According to rev-vdW-DF2//r²SCAN+rVV10, the reaction N-H* + MoO2(acac)2 → N-MoO2(acac)* + Hacac (MoO2(acac)2 = bis(acetylacetonato)dioxomolybdenum) at a full inhibitor layer of acetic acid (bound by AcOH + NH2* → C2H3O2* + NH3; 4.3 per nm²), less one molecule per cell, on amorphous Si3N4 with 4.3 NH2 and 4.3 NH per 100 Å² of surface (1.16 nm² of surface per supercell) (remark: not checked against measurements; its edge-sharing tetrahedra may be unusually reactive; one patch of a glass that a learned potential made; the slab has a lower form) has a transition-state energy (relative to the separated reactants) of 0.67 eV, a shift of the transition-state energy by the inhibitor (inhibited less uninhibited surface, each at its best site) of 1.01 eV, a reaction energy (from the separated reactants to the adsorbed products) of -0.46 eV and a reaction energy (from the separated reactants to the separated products) of 0.05 eV. According to r²SCAN+rVV10, initially clean amorphous HfO2 with 5.0 O atoms per nm² each replaced by 2 Cl (periodic surface cell, 1.20 nm² in area) (remark: a rebuilt layer, which a real surface needn't reach; one patch of a glass that a learned potential made) has a mean Bader charge before the modification (surface Hf bonded to 1 Cl of the added atoms) of 2.69 e, a mean Bader charge after the modification (surface Hf bonded to 1 Cl of the added atoms) of 2.67 e, a mean length of the intact back bonds to O before the modification (surface Hf bonded to 1 Cl of the added atoms) of 2.193 Å and a mean length of the intact back bonds to O after the modification (surface Hf bonded to 1 Cl of the added atoms) of 2.126 Å. At the DFT (PBEsol) level, polar orthorhombic (Pca21) ZrO2 with La on 6.25% of the cation sites, Y on 6.25% of the cation sites and compensating vacancies on 3.12% of the O sites (stress-free, one quasi-random Zr28La2Y2O62 cell, single domain, axis 1 the long one and 3 along the polarization as counted from fluorite) (remark: not checked against measurements; the polar phase is strongly distorted) shows an elastic constant C11 of 296 GPa, an elastic constant C22 of 365 GPa, an elastic constant C33 of 363 GPa, an elastic constant C23 of 133 GPa, an elastic constant C13 of 103 GPa and an elastic constant C12 of 135 GPa. According to LAK on r²SCAN geometries, an O atom (bonded to 1 In, 1 Ga and 2 Zn at 1.88 to 2.48 Å) in amorphous In-Ga-Zn oxide (In:Ga:Zn = 5:1:3) (defect-free, quenched sample 4) (remark: such values missed their lab check; a learned potential made the glass) has a quadrupole coupling C_Q of ¹⁷O of -1.34 MHz. According to r2SCAN meta-GGA, a vacant O site near the interface of (001)-oriented monoclinic HfO2 on amorphous SiO2 (2.2 Å into the amorphous SiO2 from interface 1, total charge +1, reaction: among the atoms of Si-H-Si, a step that breaks Hf-O, Hf-O, Si-O, Si-O and Si-H and forms Si-Si and O-H) (remark: one path at one site in one model; a more direct path may be much lower; may include a change elsewhere in the stack; the products have a lower arrangement; not checked against measurements) has a reverse barrier of 1.14 eV. According to LAK on r²SCAN geometries, an O atom (neighbours Zn at 1.96 Å (which has 3 O), Zn at 2.01 Å (3 O), Zn at 2.03 Å (4 O), Zn at 2.20 Å (4 O); 2.89 Å from the defect) at an O vacancy (charge +1; the missing O was bonded to 4 Zn; nearest metals Zn at 1.6 Å, Zn at 2.1 Å, Zn at 2.7 Å, Zn at 2.7 Å and Ga at 3.2 Å) in amorphous GaZnO_x (Ga/Zn = 1/5) (remark: not checked against measurements; a learned potential made the glass; this form is never the stable one in HSE06) has an isotropic ¹⁷O hyperfine coupling of -66.0 MHz, a principal ¹⁷O hyperfine value (smallest in size) of -56.5 MHz, a principal ¹⁷O hyperfine value (middle in size) of -56.6 MHz and a principal ¹⁷O hyperfine value (largest in size) of -85.0 MHz. At the HSE06 on r²SCAN geometries level, an O atom (bonded to 2 In and 1 Ga; 3.95 Å from the defect) at an O vacancy holding one H (charge -1; as H on metal; the missing O was bonded to 1 In and 2 Ga; nearest metals Ga at 1.9 Å, Ga at 2.0 Å, In at 2.2 Å, In at 3.1 Å and Ga at 3.2 Å) in amorphous InGaO_x (In/Ga = 1/1) (remark: such values missed their lab check; a learned potential made the glass; it may ionize in a larger cell; metals trap two of the electrons, and in HSE06 such forms are almost never as stable as charge +1) shows a quadrupole coupling C_Q of ¹⁷O of 5.24 MHz. According to scalar-relativistic r²SCAN, an isolated pair of neutral Na and Ta atoms (lowest electronic state found, spin-unrestricted) has a net number of unpaired spins (1.2 Å apart) of 4, a net number of unpaired spins (1.3 Å apart) of 4, a net number of unpaired spins (1.4 Å apart) of 4, a net number of unpaired spins (1.5 Å apart) of 4, a net number of unpaired spins (1.6 Å apart) of 4 and a net number of unpaired spins (1.8 Å apart) of 4. According to ωB97M-V/C-PCM//B3LYP-D4, the aqueous cleavage of the Si-C bond of Si(OH)3-CH=CH2 (a cluster model of a low-k film, as made or after a plasma) by HF2⁻ (3 further explicit waters, etchant at 1 mol/L, associative path) (remark: this method missed its lab check) has a Gibbs energy barrier at 25 °C (largest rise from the reactants or any minimum reached first) of 127.4 kJ/mol and a log10 of the Eyring rate per bond in s⁻¹ (25 °C, 1 mol/L of etchant) of -9.5. According to PBEsol + defect scattering theory, W on the Si site in RhSi (rhodium silicide) [Pnma, No. 62] (remark: not checked against measurements; only the initial slope, as a whole at.% may add far less; may not be converged with the cell's size) has a residual resistivity in the dilute limit (averaged over directions) of 153 μΩ cm per at.%. According to PBEsol ΔSCF on r²SCAN+rVV10 geometries, a C atom (in a molecule with no bond to the surface; bonded to 3 H and C; one of 2 alike) of intact adsorbed acetone on am-SiO2 with a surface OH concentration of 4.1 per nm² (0.69 nm⁻² coverage) (remark: not checked against measurements; one small patch, and a learned potential made the glass; the surface is metastable, as it has a lower form; at best metastable, as a reacted form is lower) has a core-level C 1s binding-energy shift (relative to C bonded to 3 H and C in gaseous acetone) of -0.14 eV. At the optB88-vdW//r²SCAN+rVV10 level, HfCl4 adsorbed on clean tantalum (110) surface (1.23 nm² of surface per supercell) (remark: not checked against measurements) shows a molecular adsorption energy (negative if bound) of -2.74 eV. According to r2SCAN meta-GGA, a Ga atom (bonded to 5 O; 3.51 Å from the defect) at interstitial H (charge -1; as a hydroxyl; nearest metals Ga at 2.4 Å, In at 2.5 Å, In at 2.8 Å, In at 3.2 Å and Zn at 3.3 Å) in a-InGaZnO4 model prepared by cooling at 3 K/ps (remark: such values missed their lab check; a learned potential made the glass; it may ionize in a larger cell; metals trap two of the electrons, and in HSE06 such forms are almost never as stable as charge +1; includes a lasting rearrangement of the glass) has a quadrupole coupling C_Q of ⁷¹Ga of -8.8 MHz and a field-gradient asymmetry η of 0.28. According to PBEsol ΔSCF on HSE06 geometries, a Si atom (bonded to 4 Si at 2.29 to 2.45 Å; 3.3 Å from the defect's centre; 2.6 Å into the Si from the interface) at an N dangling bond (backed by two Si) (charge -1; 0.3 Å into the amorphous Si3N4 from the interface) in a stack of Si(001) with an overlayer of Si3N4 (remark: atoms' shifts narrowly missed their lab check; one small model of the interface; the frozen core made Si's shifts 12% too large in test molecules) has a core-level Si 2p binding-energy shift (relative to the same atom without the defect) of -0.42 eV, an initial-state part of the Si 2p shift (relative to the same atom without the defect) of -0.39 eV and a final-state (screening) part of the Si 2p shift (relative to the same atom without the defect) of -0.03 eV. According to ωB97M-V/SMD//B3LYP-D4 with 12 explicit outer waters plus a DLPNO-CCSD(T) correction found without them, the aqueous equilibrium [Cu(C6H5N3)(H2O)2]⁺ ⇌ [Cu(C6H4N3)(H2O)] + H2O + H⁺ (ligand, in any protonation state: benzotriazole) (remark: the same calculation in ωB97M-V/SMD missed its lab check; the method's mean absolute error on like measurements is 1.9 log units) has a pKa at 25 °C of 2.4. At the transition-state theory on rev-vdW-DF2//r²SCAN+rVV10 level, the reaction Ru(dmbd)(CO)3 → Ru(dmbd)(CO)2* + CO* (Ru(dmbd)(CO)3 = tricarbonyl(2,3-dimethylbutadiene)ruthenium) at a full inhibitor layer of 3-hexyne (bound by hexyne → C6H9* + ½ H2; 2.7 per nm²) on bare Cu(111) (1.48 nm² cell, gas at 10 Pa) (remark: not checked against measurements; with estimated vibrations) shows a Arrhenius activation energy of the reaction from the adsorbed state (250 °C) of 1.92 eV, a log10 of the rate constant of the reaction from the adsorbed state in s⁻¹ (250 °C) of -7.5, a log10 of the reverse rate constant in s⁻¹ (250 °C) of 3.6 and a log10 of the forward rate per site in s⁻¹, ignoring the reverse reaction (250 °C) of -17.8. According to a mean-field microkinetic model on optB88-vdW//rev-vdW-DF2 (worse than guessing on published processes), the Nb(N(CH3)2)5/purge/SiCl4/purge/H2/purge thermal ALD process for NbSi2 on NbSi2(10-12) (Si termination) (doses: 10 Pa for 2 s then 100 Pa for 10 s then 100 Pa for 10 s, with 5 s purges) (remark: this model missed its lab check; growth from the precursor alone may be false; the model has no sink for the precursor's carbon, so any that stays limits growth; some by-products' volatility is assumed; saturation is unsure, as dense layers rebuild the surface; no growth of NbSi2, with solid C favoured; that may be false, as this functional puts deposition too far uphill; not yet steady) has a net Nb growth per cycle (200 °C) of 0.00 atoms/nm² and a net Si growth per cycle (200 °C) of 0.026 atoms/nm². According to r²SCAN+rVV10, wurtzite GaN with Zn on 8.33% of the cation sites and Si on 8.33% of the cation sites (stress-free, one quasi-random Ga40Zn4Si4N48 cell, lowest unconstrained path found for polarization reversal in 48 formula units) (remark: not checked against measurements) has a switching barrier of 108.4 meV per formula unit. At the r2SCAN meta-GGA level, an In atom (with a share of the trapped electrons; neighbours O at 2.18, 2.19, 2.23 and 2.56 Å; nearest metal In at 2.95 Å; 1.73 Å from the defect) at an O vacancy holding one H (charge -1; as H on metal; the missing O was bonded to 2 In and 1 Ga; nearest metals In at 1.7 Å, In at 1.8 Å, In at 2.1 Å, In at 3.0 Å and In at 3.6 Å) in amorphous mixed oxide of indium, gallium and zinc in the atomic proportions 4:1:1 (remark: not checked against measurements; a learned potential made the glass; it may ionize in a larger cell; metals trap two of the electrons, and in HSE06 such forms are almost never as stable as charge +1; without the cell's charged background, about 0.2 eV higher per unit of positive charge; with the core hole its sign may differ) shows an initial-state In 1s binding-energy shift (relative to its element's mean in the defect-free film) of 0.45 eV and an initial-state In 1s binding-energy shift (relative to the same atom without the defect) of 0.20 eV. According to harmonic transition-state theory on RPBE//rev-vdW-DF2, the reaction Al(CH3CH(CH2)CH3)I2* → Al(CH3CH(CH2)CH3)I* + I* on Al-terminated θ-CuAl2(001) has a log10 of the forward rate constant in s⁻¹ (200 °C) of 11.2, a log10 of the forward rate constant in s⁻¹ (300 °C) of 11.5, a log10 of the forward rate constant in s⁻¹ (400 °C) of 11.7, a log10 of the backward rate constant in s⁻¹ (300 °C, per site at unit coverages) of 11.6 and a log10 of the reaction probability per collision from the gas (300 °C) of 0.0. According to harmonic transition-state theory on rev-vdW-DF2, W(CH3)* → W* + CH3* on the W(110) surface (remark: this method missed its lab check on barriers) has a log10 of the forward rate constant in s⁻¹ (200 °C) of 8.1, a log10 of the forward rate constant in s⁻¹ (300 °C) of 8.6, a log10 of the forward rate constant in s⁻¹ (400 °C) of 9.0 and a log10 of the backward rate constant in s⁻¹ (300 °C, per site at unit coverages) of 7.0. At the r²SCAN+rVV10 level, a single Zn adatom on a clean TiN(111) slab terminated by Ti (adsorption only, no surface reaction) (remark: this method missed its lab check; the slab's magnetism may be an artefact) shows a binding energy against the free atom (positive if bound) of 1.91 eV. According to rev-vdW-DF2, the reaction SiCH3* → CH3* + Si* on Si-terminated tetragonal MoSi2(112) (remark: not checked against measurements; the surface itself rearranges) has a reaction energy (each species adsorbed separately) of -0.40 eV. According to r²SCAN-D4//ωB97X-D3(BJ), the gas-phase dissociative ionization e⁻ + MoMeF2 → MoMeF⁺ + F + 2 e⁻ (remark: not checked against measurements) has a thermochemical threshold energy at 0 K of 13.59 eV. At the r²SCAN ΔSCF on r²SCAN+rVV10 geometries level, a surface Ru atom (bonded to 6 Al and 4 Ru, and to F of the adsorbate; level with the adsorbate-free surface's top heavy atom; one of 2 alike) beside reacted SF6 (split into F3S (on Ru), 2 × F (on Al and Ru) and F (on Al)) on clean RuAl(110) (1.00 nm⁻² coverage) (remark: its lab check passed, but had no case like this; other products may be lower) shows a core-level Ru 3d5/2 binding-energy shift (relative to the substrate's own line) of -0.10 eV, an initial-state part of the Ru 3d5/2 shift (relative to the substrate's own line) of 0.05 eV and a final-state (screening) part of the Ru 3d5/2 shift (relative to the substrate's own line) of -0.15 eV. According to r2SCAN meta-GGA, Re on the Ta site in B-tantalum pentoxide has a distance from the Re atom to its nearest neighbour, O (charge 0) of 1.82 Å, a displacement of the Re atom from the lattice site (charge 0) of 0.10 Å, a distance from the Re atom to its nearest neighbour, O (charge -1) of 1.92 Å, a displacement of the Re atom from the lattice site (charge -1) of 0.12 Å, a distance from the Re atom to its nearest neighbour, O (charge -2) of 1.96 Å and a displacement of the Re atom from the lattice site (charge -2) of 0.27 Å. According to HSE06 (relaxed in HSE06), interstitial O in amorphous In-Ga-Zn oxide (In:Ga:Zn = 1:1:2) (at a site where it rests at charge 0 as a peroxide ion, with O bonded to Ga at 1.94 Å, Zn at 1.98 Å, Zn at 2.24 Å, and O bonded to Zn at 2.09 Å, Zn at 2.22 Å) (remark: a learned potential made the glass; not checked against measurements, and a related check on crystals missed; the RPA puts such levels lower in energy; one site in one model) has a transition level below conduction band (0/-2) of 1.13 eV. At the r2SCAN meta-GGA level, rhodium–silicon divacancy in rhodium silicide (Rh2Si) [Pnma, No. 62] (remark: this method missed its lab check on diffusion in compounds; a lower path may exist) shows a migration barrier (along a) of 1.34 eV, an activation energy of diffusion, formation plus migration (along a, stoichiometric crystal at 300 °C) of 4.05 eV, a migration barrier (along b) of 1.09 eV, an activation energy of diffusion, formation plus migration (along b, stoichiometric crystal at 300 °C) of 3.81 eV, a migration barrier counted from the lowest metastable state on its path (along b) of 1.06 eV and a migration barrier (along c) of 1.34 eV. According to HSE06 on r²SCAN geometries, an In atom (bonded to 6 O; 2.76 Å from the defect) at interstitial H (charge +1; as a hydroxyl; nearest metals Ga at 2.4 Å, Ga at 2.7 Å, In at 2.8 Å, Ga at 3.1 Å and Ga at 3.4 Å) in amorphous In-Ga-Zn oxide (In:Ga:Zn = 3:2:1) (remark: such values missed their lab check, which had only other elements; a learned potential made the glass; the sign means little, as η is near 1) has a quadrupole coupling C_Q of ¹¹⁵In of -131 MHz. At the harmonic transition-state theory on r²SCAN+rVV10//rev-vdW-DF2 level, the reaction CH3CCHC* → CH2CCHC* + H* on Rh(111) (remark: the same calculation in rev-vdW-DF2 missed its lab check on barriers; the slab's lower magnetic state isn't used) shows a log10 of the forward rate constant in s⁻¹ (200 °C) of 9.3, a log10 of the forward rate constant in s⁻¹ (300 °C) of 9.9, a log10 of the forward rate constant in s⁻¹ (400 °C) of 10.3 and a log10 of the backward rate constant in s⁻¹ (300 °C, per site at unit coverages) of 7.1. According to r²SCAN molecular dynamics, one impact of a neutral 25 eV Ar atom on Cl/Si(100)-(2×1) (two Cl per dimer, one on each atom) (incident along the normal, on a line that passes 0.51 Å from Cl 1.9 Å above the top and 0.27 Å from Si at the top, slab at 0 K, depths below the host's highest atom, negative above it) (remark: one trajectory, not a mean) has a distance from the projectile to its nearest atom (at 1.2 fs) of 3.66 Å, a distance from the projectile to its nearest atom (at 7.1 fs) of 3.01 Å, a distance from the projectile to its nearest atom (at 13.1 fs) of 2.38 Å, a distance from the projectile to its nearest atom (at 19.4 fs) of 1.82 Å, a distance from the projectile to its nearest atom (at 24.1 fs) of 1.64 Å and a distance from the projectile to its nearest atom (at 29.8 fs) of 1.85 Å. According to HSE06 hybrid DFT, the +2 charge state of a peroxide created by self-trapping of holes in a-In-Ga-O (In-to-Ga ratio of 2 to 1) (averaged over sites at the VBM, E_F = E_C, relative to the pristine film) (remark: a learned potential made the glass; not checked against measurements, and a related check on crystals missed) has a formation energy (charge +2) of 2.57 eV.